First-principles data

PBE0-D3(BJ) on r2SCAN+rVV10 geometries predicts that one NH3 molecule in B/P co-doped amorphous silica (3 B and 2 P per 14 Si, Si28B6P4O75 supercell) (remark: not checked against measurements; the glass is a bond-switching model; in some cells a structure isn't fully relaxed) has a dissolution energy at the most favourable site (referenced to the free gas, negative for binding, 5-cell median) of -1.00 eV.

rev-vdW-DF2 on r2SCAN+rVV10 geometries gives one H2O molecule in a-SiO2 (remark: not checked against measurements; a learned potential made the glass) a dissolution energy at the most favourable site (referenced to the free gas, negative for binding, 5-cell median) of -0.39 eV.

PBE0-D3(BJ) on r2SCAN+rVV10 geometries predicts that one Cl2 molecule in porous organosilicate glass (SiCOH) with a CH3:Si ratio of 2:3 (Si27C18O45H54 model) (remark: not checked against measurements; the glass is a bond-switching model; for the intact gas, which may also react with the glass) has a dissolution energy at the most favourable site (referenced to the free gas, negative for binding, 5-cell median) of -0.42 eV.

PBE0-D3(BJ) on r2SCAN+rVV10 geometries gives one NH3 molecule in hybrid organosilica glass (SiCOH) with CH2 substituted for one in four bridging oxygens (simulation cell Si32C16O48H32) (remark: not checked against measurements; the glass is a bond-switching model) a dissolution energy at the most favourable site (referenced to the free gas, negative for binding, 5-cell median) of -0.50 eV.